Simulation summary

reaction Ir(MeCp)(chd)(g) + 9/2 CH3CH(CH3)OH(g) → Ir(s) + 9/2 CH3C(CH3)O(g) + 6 C2H4(g), chd: 1,3-cyclohexadiene by ωB97M-V with measured sublimation enthalpies (remark: this method missed its lab check) -> 298 K reaction enthalpy 3.64 eV